First-principles data

[DFT-r2SCAN] Hf3Se in No. 63: permittivity at 633 nm (ε1) = 4.2, permittivity at 633 nm (ε2) = 27
[DFT-r2SCAN] Ti2NbAs2 in No. 127: quadrupole coupling size (Nb) = 35.5 MHz, highest NQR line (Nb) = 5.92 MHz, field gradient Vzz (As) = 6.09 ×10²¹ V/m², field gradient's asymmetry (As) = 0.55, quadrupole coupling size (As) = 45.8 MHz, highest NQR line (As) = 24.0 MHz
[r²SCAN+rVV10] SrHfTe3 in No. 62: volume = 32 Å³ per atom
[r²SCAN+rVV10 shifted to the HSE06 gap] NbV3O10 in No. 115: theoretical onset above band gap = 0.47 eV, onset of direct absorption at 10 per μm = 3.90 eV, direct absorption at 589 nm = 0.00 per μm, efficiency of an ideal solar cell 0.5 μm thick by direct absorption = 4.1 %